Simulation summary

Formula & Space group & Method & Computed band gap [eV] \\
\hline
cubic RbPaS$_{3}$ & Pm$\bar{3}$m & hybrid DFT (HSE06) & 2.13 \\
SrY2PdO5 & P4/mbm & hybrid DFT (HSE06) & 4.06 \\
rhombohedral ZnGaZrN$_{3}$ & R3m & hybrid DFT (HSE06) & 3.06 \\
cubic Cs$_{2}$LuIO$_{6}$ & Fm$\bar{3}$m & r2SCAN+rVV10 & 2.16 \\
tetragonal NaInTe$_{2}$ & I4/mcm & r2SCANh & 1.53 \\
CsFeO2 & I-42d & r2SCAN+U & 3.68 \\
hexagonal BaP$_{2}$N$_{4}$ & P6$_{3}$22 & DFT (r2SCAN) & 3.31 \\
orthorhombic Na$_{2}$CuTaSe$_{4}$ & Fddd & hybrid DFT (HSE06) & 2.54 \\
tetragonal EuPd$_{2}$Bi$_{2}$ & P4/nmm & hybrid DFT (HSE06) & 0.00 \\
monoclinic TlPaF$_{6}$ & P2/m & hybrid DFT (HSE06) & 4.48 \\
monoclinic K$_{2}$WO$_{4}$ (potassium tungstate) & C2/m & hybrid DFT (HSE06) & 6.20 \\
tetragonal Ac$_{2}$Ti$_{2}$As$_{2}$O$_{3}$ & I4/mmm & hybrid DFT (HSE06) & 0.00 \\